DFT results

| compound | symmetry | case | method | remark | result |
|---|---|---|---|---|---|
| tetragonal ordered RbMg0.5Cd0.5F3 | No. 123 | substitutional bromine impurity at the fluorine site (next to 2 Cd), on 1 of 18 sublattice sites | SevenNet-l3i5+D3(BJ) (machine-learned potential) | - | substitution energy 3.09 eV |
| hexagonal Ti4AuGaC2 | No. 187 | (11-20) facet, 6.1 Å slab | DFT-r2SCAN | - | theoretical energy gap 0.00 eV |
| tetragonal TiTa2Ru4Al | No. 123 | - | DFT-r2SCAN | - | electronic DOS in a window of about ±0.2 eV centered on the Fermi energy 0.507 states/eV per atom |
| rhombohedral Hf2Ti2VN5 | No. 166 | substitutional phosphorus impurity at the nitrogen site (next to 6 Hf), doped with 20% phosphorus | DFT-r2SCAN | - | electronic DOS in a window of about ±0.4 eV centered on the Fermi energy 0.528 states/eV per atom |
| tetragonal LaInO | No. 129 | (100) facet, 8.1 Å slab | HISS+SOC | doubtful | electronic DOS in a window of about ±0.2 eV centered on the Fermi energy 0.432 states/eV per atom |
| monoclinic KOsOBr4 | No. 12 | ultrathin sheet, 2 monolayers | r²SCAN+rVV10 | doubtful | cleaving energy 0.28 J m-2 |
| monoclinic Li2GeZrSe4 | No. 10 | substitutional antimony impurity at the selenium site (next to 1 Ge, 3 Li and 2 Zr), on 1 of 16 sublattice sites | BLYP | doubtful: it includes the strain energy of another functional's geometry | substitution energy 2.59 eV |
| Fe9Co2Pt | P4/mmm | neutral Fe vacancy (next to 4 Co and 10 Fe), 24-atom cell, from the pure elements | PET-OMat-S (machine-learned potential) | - | formation energy E_f 2.21 eV |
| CdZnO2 | Pna21 | (010) surface, 3.4 Å film | DFT-r2SCAN | - | electron affinity 4.16 eV |
| monoclinic TaW2S4Se2 | No. 8 | - | BEEF-vdW | - | electronic DOS in a window of about ±0.4 eV centered on the Fermi energy 0.307 states/eV per atom |
| tetragonal CaPt2Ga2 | No. 129 | (100) facet, 6.1 Å slab | r²SCAN+rVV10 | - | electronic DOS in a window of about ±0.2 eV centered on the Fermi energy 0.259 states/eV per atom |
| tetragonal Hf2Ru | No. 123 | (110) facet, 4.5 Å slab | DFT-r2SCAN | - | electronic DOS in a window of about ±0.2 eV centered on the Fermi energy 0.916 states/eV per atom |